Computed values

compound  symmetry  case  theory  density of states within about 0.4 eV of the Fermi level [states/eV per atom]
Al6Ga2Sr  P4/mmm, No. 123  Ge-for-Al substitution (site 2 of 3), 1 in every 24 substituted  GGA-PBEsol  0.432